crystal & symmetry & system & theory & theoretical min. direct gap [eV] \\
\hline
C$_{2}$H$_{2}$Cl$_{4}$ & P2$_{1}$/c & P = 1.5 GPa & MN12-SX & 6.667 \\